Calculated properties

Crystal & System & Functional & Remark & In-plane 2D polarization [pC/m] & Effective charge of a metal atom over its polar displacement [e] \\
\hline
SnS monolayer (SnS structure type) & armchair strain: -2%, zigzag axis: fixed, ions relaxed, initial structure: polar & HSE06 on r2SCAN+rVV10 geometries & not checked against measurements & 314 & 4.4 \\
SnS-structured monolayer SnSe & biaxial strain ε = +1%, relaxation started from a polar configuration & HSE06 on r2SCAN+rVV10 geometries & not checked against measurements & 313 & 4.7 \\
SnS-structured monolayer GeS & biaxial strain ε = -4%, relaxation started from a polar configuration & r2SCAN+rVV10 & not checked against measurements; the polarization's branch is taken from another method & 572 & 4.6 \\